First-principles data

formula & symmetry & case & method & result \\
\hline
hexagonal titanium diboride & - & -4.5% isotropic strain within the (0001) plane & WC & density of states within about 0.2 eV of the Fermi level 0.113 states/eV per atom; energy relative to the unstrained cell 81.23 meV/atom; mean in-plane stress, positive in tension -36.88 GPa \\
B2 CaTl & - & - & optB88-vdW & density of states within about 0.2 eV of the Fermi level 0.494 states/eV per atom; mean Fermi velocity 9.126 10⁵ m/s \\
Ti3Pt & Pm-3n & - & DFT-PBEsol & density of states within about 0.2 eV of the Fermi level 1.188 states/eV per atom \\
A15 Nb3Sn & Pm-3n & - & DFT-PBE & density of states within about 0.2 eV of the Fermi level 1.475 states/eV per atom \\
LaZn & Pm-3m & - & WC & density of states within about 0.2 eV of the Fermi level 1.006 states/eV per atom; mean Fermi velocity 4.424 10⁵ m/s \\
W2NiB2 & Immm & - & DFT-PBE & density of states within about 0.2 eV of the Fermi level 0.305 states/eV per atom \\
cubic trivanadium silicide & - & at the lattice parameters of V3Ge & DFT-PBEsol & density of states within about 0.2 eV of the Fermi level 1.526 states/eV per atom \\
rock-salt zirconium(IV) carbide & - & [110]–[001] shear strain: +1.12% & DFT-PBE & density of states within about 0.2 eV of the Fermi level 0.153 states/eV per atom; mean Fermi velocity 5.486 10⁵ m/s; Drude plasma energy (mean over directions) 3.145 eV; resistivity times mean free path, ρλ (mean over directions) 31.68 10⁻¹⁶ Ω m²; energy relative to the unstrained cell 0.785 meV/atom; shear stress 1.727 GPa \\
RuNi & R-3m & - & DFT-PBEsol & density of states within about 0.2 eV of the Fermi level 1.300 states/eV per atom; mean Fermi velocity 3.739 10⁵ m/s; shear modulus (Hill average) 143.2 GPa; Young's modulus (Hill average) 368.1 GPa; elastic constant C11 506.4 GPa; elastic constant C12 211.6 GPa \\
PdSb (palladium monoantimonide) & P6_3/mmc & at the lattice parameters of NiSb & LAK & density of states within about 0.2 eV of the Fermi level 0.328 states/eV per atom; mean Fermi velocity 8.894 10⁵ m/s \\
MoPdSi2 & P4/mmm & - & DFT-PBEsol & density of states within about 0.2 eV of the Fermi level 0.546 states/eV per atom; mean Fermi velocity 3.928 10⁵ m/s; shear modulus (Hill average) 35.17 GPa; Young's modulus (Hill average) 99.64 GPa; elastic constant C11 260.9 GPa; elastic constant C12 198.7 GPa \\
TiNbCN & R3m & - & DFT-PBE & density of states within about 0.2 eV of the Fermi level 0.340 states/eV per atom; mean Fermi velocity 6.423 10⁵ m/s \\